Computed values

aqueous [Co(C5H7O2)(H2O)4]²⁺, octahedral, quintet, ligand bound by 2 carbonyl O; ligand, in any protonation state: acetylacetonate by ωB97M-V/SMD//B3LYP-D4 with no outer waters (remark: a ligand is largely a radical, so the oxidation state is only formal) => Wiberg bond order from Co to the ligand's carbonyl O 0.17, minimum cobalt–water Wiberg bond index 0.16, maximum Co–OH₂ Wiberg bond index 0.17